Crystal & Space group & System & Theory & Remark & Result \\
\hline
VO & P4/nmm & (001) surface, 13.4 Å film & LDA+SOC & - & average DOS within approximately ±0.2 eV of the Fermi level 1.053 states/eV per atom; max. atomic spin moment m$_s$ 0.749 μB; magnitude of the largest atomic orbital magnetic moment 0.008 μB \\
TiNb2Mo4Al & R-3m & Re substituting for Mo (14-fold site), 1 in 16 & HSE06 hybrid DFT & - & average DOS within approximately ±0.4 eV of the Fermi level 0.727 states/eV per atom \\
potassium astatide (KAt) & Fm-3m & neutral Va$_{\mathrm{K}}$ center, 32-site supercell & r2SCAN+D3(BJ) & doubtful: the moment doesn't fit the electron count, so bands are partly filled on this k-mesh & total spin moment per cell 0.613 μB; max. atomic spin moment m$_s$ 0.067 μB \\
Fr$_2$CuF$_5$ & P4/mmm & neutral Va$_{\mathrm{Fr}}$ center, 32-site supercell & r2SCAN meta-GGA & - & average nearest-neighbor outward relaxation at the defect site 0.091 Å; largest displacement magnitude among host-lattice atoms 0.298 Å \\
Ir$_4$Co$_5$ & I4/mmm & (110)-oriented surface, 11.0 Å thick film & r2SCAN+rVV10 & - & average DOS within approximately ±0.2 eV of the Fermi level 1.091 states/eV per atom; electron spin polarization in an energy window around E$_F$ -23.73 %; max. atomic spin moment m$_s$ 2.112 μB \\
Ca$_2$CrN$_3$ & P-1 & - & r2SCAN meta-GGA & - & calculated minimum direct band gap 1.122 eV \\
fluorite-type platinum dialuminide & Fm-3m & Mg$_{\mathrm{Pt}}$ center, on 1 of 8 sublattice sites & r2SCAN meta-GGA & - & a 5.966 Å; average bond length at the dopant site (8 nearest neighbors) 2.797 Å; atomic volume change ΔΩ/Ω$_0$ 3.160 % \\
Ti$_2$W$_7$ & P-3m1 & Ta$_{\mathrm{W}}$ center (next to 4 Ti and 10 W), on 1 of 28 sublattice sites & rev-vdW-DF2 & - & average DOS within approximately ±0.4 eV of the Fermi level 0.743 states/eV per atom \\